First-principles data

* K2CO3 (P21/c): DFT (r2SCAN) average partial charge on potassium by Bader partitioning 0.87 e, average partial charge on carbon by Bader partitioning 2.31 e, average partial charge on oxygen by Bader partitioning -1.35 e
* Sc8P3Se4S (R-3m): DFT (r2SCAN) average partial charge on scandium by Bader partitioning 1.65 e, average partial charge on phosphorus by Bader partitioning -1.97 e, average partial charge on selenium by Bader partitioning -1.43 e, average partial charge on sulfur by Bader partitioning -1.60 e
* Ce2GdRu2 (C2/c): DFT (r2SCAN) average partial charge on cerium by Bader partitioning 0.79 e, average partial charge on gadolinium by Bader partitioning 1.30 e, average partial charge on ruthenium by Bader partitioning -1.43 e
* Hf6PdSb2 (P-62m): DFT (r2SCAN) average partial charge on hafnium by Bader partitioning 1.00 e, average partial charge on palladium by Bader partitioning -2.32 e, average partial charge on antimony by Bader partitioning -1.84 e
* KUO2S (P4mm): DFT (r2SCAN) average partial charge on potassium by Bader partitioning 0.82 e, average partial charge on uranium by Bader partitioning 2.67 e, average partial charge on oxygen by Bader partitioning -1.16 e, average partial charge on sulfur by Bader partitioning -1.16 e
* Sc4CSb2N (P-3m1): DFT (r2SCAN) average partial charge on scandium by Bader partitioning 1.62 e, average partial charge on carbon by Bader partitioning -2.25 e, average partial charge on antimony by Bader partitioning -1.09 e, average partial charge on nitrogen by Bader partitioning -2.05 e
* Sc6MgTe2 (P-62m): DFT (r2SCAN) average partial charge on scandium by Bader partitioning 0.94 e, average partial charge on magnesium by Bader partitioning -1.78 e, average partial charge on tellurium by Bader partitioning -1.92 e
* Li2RhGa (F-43m): DFT (r2SCAN) average partial charge on lithium by Bader partitioning 0.84 e, average partial charge on rhodium by Bader partitioning -1.45 e, average partial charge on gallium by Bader partitioning -0.23 e
* Mn2PdCuN (P4/mmm): DFT (r2SCAN) average partial charge on manganese by Bader partitioning 1.00 e, average partial charge on palladium by Bader partitioning -0.91 e, average partial charge on copper by Bader partitioning 0.42 e, average partial charge on nitrogen by Bader partitioning -1.52 e
* GdNi4P2 (P42/mnm): DFT (r2SCAN) average partial charge on gadolinium by Bader partitioning 1.58 e, average partial charge on nickel by Bader partitioning 0.01 e, average partial charge on phosphorus by Bader partitioning -0.81 e
* Fe2Pt8Ag (C2/m): DFT (r2SCAN) average partial charge on iron by Bader partitioning 0.99 e, average partial charge on platinum by Bader partitioning -0.28 e, average partial charge on silver by Bader partitioning 0.29 e
* KBrCl2 (P21/c): r2SCAN+rVV10 average partial charge on potassium by Bader partitioning 0.87 e, average partial charge on bromine by Bader partitioning 0.10 e, average partial charge on chlorine by Bader partitioning -0.49 e
* Sc2AuSn (I4/mmm): DFT (r2SCAN) average partial charge on scandium by Bader partitioning 1.45 e, average partial charge on gold by Bader partitioning -1.82 e, average partial charge on tin by Bader partitioning -1.08 e
* Ca2MgRuO6 (C2/m): DFT (r2SCAN) average partial charge on calcium by Bader partitioning 1.62 e, average partial charge on magnesium by Bader partitioning 1.76 e, average partial charge on ruthenium by Bader partitioning 2.26 e, average partial charge on oxygen by Bader partitioning -1.21 e
* CaBi2O6 (P42/mnm): DFT (r2SCAN) average partial charge on calcium by Bader partitioning 1.62 e, average partial charge on bismuth by Bader partitioning 2.63 e, average partial charge on oxygen by Bader partitioning -1.15 e
* GaHI4 (P-1): r2SCAN+rVV10 average partial charge on gallium by Bader partitioning 1.04 e, average partial charge on hydrogen by Bader partitioning 0.11 e, average partial charge on iodine by Bader partitioning -0.29 e
* AgAuCd2 (Fm-3m): DFT (r2SCAN) average partial charge on silver by Bader partitioning -0.10 e, average partial charge on gold by Bader partitioning -0.73 e, average partial charge on cadmium by Bader partitioning 0.42 e
* Ta6C3N (R3): DFT (r2SCAN) average partial charge on tantalum by Bader partitioning 1.33 e, average partial charge on carbon by Bader partitioning -2.04 e, average partial charge on nitrogen by Bader partitioning -1.84 e
* MgRhPt (Imma): DFT (r2SCAN) average partial charge on magnesium by Bader partitioning 1.65 e, average partial charge on rhodium by Bader partitioning -0.64 e, average partial charge on platinum by Bader partitioning -1.02 e
* AgZn3Ga (Cmcm): DFT (r2SCAN) average partial charge on silver by Bader partitioning -0.29 e, average partial charge on zinc by Bader partitioning 0.11 e, average partial charge on gallium by Bader partitioning -0.05 e
* Ba2MnZrS6 (P21/c): DFT (r2SCAN) average partial charge on barium by Bader partitioning 1.52 e, average partial charge on manganese by Bader partitioning 1.39 e, average partial charge on zirconium by Bader partitioning 2.14 e, average partial charge on sulfur by Bader partitioning -1.10 e
* La2Pd2Au (Cmmm): DFT (r2SCAN) average partial charge on lanthanum by Bader partitioning 1.52 e, average partial charge on palladium by Bader partitioning -0.93 e, average partial charge on gold by Bader partitioning -1.19 e
* PbCdOCl2 (P21/c): DFT (r2SCAN) average partial charge on lead by Bader partitioning 1.35 e, average partial charge on cadmium by Bader partitioning 1.24 e, average partial charge on oxygen by Bader partitioning -1.22 e, average partial charge on chlorine by Bader partitioning -0.68 e
* Ba(AsF6)(BF4) (Pnma): DFT (r2SCAN) average partial charge on barium by Bader partitioning 1.83 e, average partial charge on boron by Bader partitioning 2.53 e, average partial charge on arsenic by Bader partitioning 3.28 e, average partial charge on fluorine by Bader partitioning -0.76 e
* UIr3 (Pm-3m): DFT (r2SCAN) average partial charge on uranium by Bader partitioning 1.64 e, average partial charge on iridium by Bader partitioning -0.55 e
* Ba2As2Se5 (Ima2): r2SCAN+rVV10 average partial charge on barium by Bader partitioning 1.49 e, average partial charge on arsenic by Bader partitioning 0.50 e, average partial charge on selenium by Bader partitioning -0.79 e
* La4RuAg2 (C2/m): DFT (r2SCAN) average partial charge on lanthanum by Bader partitioning 1.04 e, average partial charge on ruthenium by Bader partitioning -1.84 e, average partial charge on silver by Bader partitioning -1.16 e
* Na2NpTiS4 (P2/m): DFT (r2SCAN) average partial charge on sodium by Bader partitioning 0.86 e, average partial charge on neptunium by Bader partitioning 1.92 e, average partial charge on titanium by Bader partitioning 1.62 e, average partial charge on sulfur by Bader partitioning -1.32 e
* Cu3PSe2S2 (Pmn21): DFT (r2SCAN) average partial charge on copper by Bader partitioning 0.50 e, average partial charge on phosphorus by Bader partitioning 0.78 e, average partial charge on selenium by Bader partitioning -0.45 e, average partial charge on sulfur by Bader partitioning -0.70 e
* ScFeCo2Sb2 (Pmn21): DFT (r2SCAN) average partial charge on scandium by Bader partitioning 1.51 e, average partial charge on iron by Bader partitioning 0.51 e, average partial charge on cobalt by Bader partitioning -0.64 e, average partial charge on antimony by Bader partitioning -0.37 e
* Pb3Mn5V2O16 (P-3m1): r2SCAN+U average partial charge on lead by Bader partitioning 1.49 e, average partial charge on manganese by Bader partitioning 1.85 e, average partial charge on vanadium by Bader partitioning 2.25 e, average partial charge on oxygen by Bader partitioning -1.14 e
* SnP2 (Cmmm): DFT (r2SCAN) average partial charge on tin by Bader partitioning 0.58 e, average partial charge on phosphorus by Bader partitioning -0.29 e